Computed values

CaZnO2 (Pnma); PBEsol; GH: 61.48 GPa; Young's modulus (Voigt–Reuss–Hill average): 156.1 GPa; Poisson's ratio νH in the Hill approximation: 0.269; longitudinal sound velocity vl (polycrystalline): 6.328 km s⁻¹; transverse sound velocity vt of the polycrystalline aggregate: 3.555 km s⁻¹